At the r2SCAN level, LiRaIr [P63/mmc, #194] shows an enthalpy of formation of 0.1 eV/atom. At the r2SCAN+rVV10 level, Lu2TeO6 [P21/c, #14] shows a magnetization M of 0.0 μ_B/atom. At the r2SCAN level, SiNH [Iba2, #45] shows a V/N of 13 Å^3/atom. At the r2SCAN+rVV10 level, YMn2Ge2 [I4/mmm, #139] shows a calculated energy band gap of 0.0 eV. According to rev-vdW-DF2, Pb2TeI2 [R-3m, #166] has a calculated offset of the lowest direct gap above the band gap Eg in a free-standing single layer of 0.00 eV, an ionisation energy of a free-standing layer of 6.13 eV, a vacuum-level shift from one side of a freestanding layer to the other of 0.00 eV, a calculated band gap shift of the free-standing single layer relative to the bulk of 0.23 eV and an isolated-layer net areal moment density m/A of 0 μB per nm². At the PBE level, cubic ZrO2 shows a K0 of 236 GPa. Experimentally, ZrO2 (cubic, Fm-3m) has a bulk modulus of 239 GPa (film, nanostructure, nanocrystalline, 5-10 nm grains, stabilizer-free, derived from indentation, nanoindentation). According to r2SCAN, Li3AlN2 [Pn-3m, #224] has a magnetization M of 0.0 μ_B/atom. According to r2SCAN, NbBe12 [I4/mmm, #139] has a V/N of 9 Å^3/atom. According to HSE06, Na2CoO3 [C2/m, #12] has a V/N of 10 Å^3/atom. At the PBEsol level, Sm4Tl3Si2 [Cmmm] (remark: 4f levels left out) shows a calculated energy band gap of 0.0 eV. According to r2SCAN, BaRh4P4 [Cmmm] has an enthalpy of formation of -0.9 eV/atom. At the GW (G₀W₀@r2SCAN) level, NbBr4F [I4/m] shows a calculated energy band gap of 2.9 eV. According to r2SCAN, BaCo2Ga4 [P4/mmm, #123] (nonmagnetic calculation) has an enthalpy of formation of -0.1 eV/atom. At the r2SCANh level, layered LiCrO2 [R-3m] shows an energy gap at the r²SCANh level of 4.41 eV and a difference between the direct and fundamental band gaps (r2SCANh) of 0.01 eV. At the PBE level, CrCoNiGa [F-43m, #216] shows a calculated energy band gap of 0.0 eV. At the r2SCAN level, BaMg(CO3)2 [P21/m, #11] shows a calculated energy band gap of 5.4 eV.